intermetallic SrAg$_{3}$Au (Cmcm, no. 63) was studied in DFT (r2SCAN), where its average Bader volume per Sr atom equals 19.6 Å^3, its average Bader volume per Ag atom equals 22.2 Å^3 and its average Bader volume per Au atom equals 27.9 Å^3.
Within DFT (r2SCAN), Ra2AgF8 (Immm) is found to have an average Bader volume per Ag atom of 12.6 Å^3, an average Bader volume per Ra atom of 26.6 Å^3 and an average Bader volume per F atom of 14.0 Å^3.
nickel tin fluoride (NiSn$_{3}$F$_{9}$) (Cc, no. 9) was studied in r²SCAN+U, where its average Bader volume per Ni atom equals 8.8 Å^3, its average Bader volume per Sn atom equals 21.5 Å^3 and its average Bader volume per F atom equals 15.2 Å^3.
Within DFT (r2SCAN), calcium palladium germanide (Ca$_{3}$Pd$_{4}$Ge$_{4}$) (Immm, no. 71) is found to have an average Bader volume per Ca atom of 14.1 Å^3, an average Bader volume per Pd atom of 23.5 Å^3 and an average Bader volume per Ge atom of 21.9 Å^3.
intermetallic Ba$_{4}$Au (Pm$\bar{3}$m, no. 221) was studied in DFT (r2SCAN), where its average Bader volume per Ba atom equals 57.8 Å^3 and its average Bader volume per Au atom equals 52.5 Å^3.
NaP2 (C2/m) was studied in DFT (r2SCAN), where its average Bader volume per Na atom equals 10.2 Å^3 and its average Bader volume per P atom equals 26.8 Å^3.
Within DFT (r2SCAN), intermetallic MgZr$_{2}$Nb (C2/m, no. 12) is found to have an average Bader volume per Mg atom of 12.3 Å^3, an average Bader volume per Zr atom of 26.1 Å^3 and an average Bader volume per Nb atom of 22.4 Å^3.
cobalt scandium fluoride (CoScF$_{5}$) (C2/c, no. 15) was studied in r²SCAN+U, where its average Bader volume per Co atom equals 9.8 Å^3, its average Bader volume per Sc atom equals 8.2 Å^3 and its average Bader volume per F atom equals 15.3 Å^3.
rubidium chromium bromide (Rb$_{4}$CrBr$_{6}$) (P4/mnc, no. 128) was studied in r²SCAN+U+rVV10, where its average Bader volume per Rb atom equals 27.8 Å^3, its average Bader volume per Cr atom equals 13.2 Å^3 and its average Bader volume per Br atom equals 40.9 Å^3.
hafnium ruthenium silicide (Hf$_{2}$RuSi$_{2}$) (Immm, no. 71) was studied in DFT (r2SCAN), where its average Bader volume per Hf atom equals 14.1 Å^3, its average Bader volume per Ru atom equals 20.2 Å^3 and its average Bader volume per Si atom equals 16.3 Å^3.
tantalum vanadium molybdenum oxide (TaV$_{2}$MoO$_{6}$) (R3, no. 146) was studied in r²SCAN+U, where its average Bader volume per Ta atom equals 9.2 Å^3, its average Bader volume per V atom equals 9.4 Å^3, its average Bader volume per Mo atom equals 12.3 Å^3 and its average Bader volume per O atom equals 12.1 Å^3.
Rb2Al2Sb3 (C2/m) was studied in r²SCAN+rVV10, where its average Bader volume per Rb atom equals 29.6 Å^3, its average Bader volume per Al atom equals 12.2 Å^3 and its average Bader volume per Sb atom equals 51.1 Å^3.
Within DFT (r2SCAN), Cs$_{2}$KMn(CN)$_{6}$ (P2$_{1}$/c, no. 14) is found to have an average Bader volume per Cs atom of 40.2 Å^3, an average Bader volume per K atom of 21.0 Å^3, an average Bader volume per Mn atom of 8.0 Å^3, an average Bader volume per C atom of 11.9 Å^3 and an average Bader volume per N atom of 24.6 Å^3.
Within DFT (r2SCAN), Tm$_{2}$O$_{2}$S (P$\bar{3}$m1, no. 164) is found to have an average Bader volume per Tm atom of 12.8 Å^3, an average Bader volume per O atom of 13.4 Å^3 and an average Bader volume per S atom of 25.2 Å^3.
Within DFT (r2SCAN), Tb2S3 (Pnma) is found to have an average Bader volume per Tb atom of 15.8 Å^3 and an average Bader volume per S atom of 25.8 Å^3.
Within DFT (r2SCAN), lanthanum gold zinc silicide (La$_{3}$Au$_{2}$Zn$_{2}$Si$_{4}$) (Immm, no. 71) is found to have an average Bader volume per La atom of 22.0 Å^3, an average Bader volume per Au atom of 26.9 Å^3, an average Bader volume per Zn atom of 15.7 Å^3 and an average Bader volume per Si atom of 20.4 Å^3.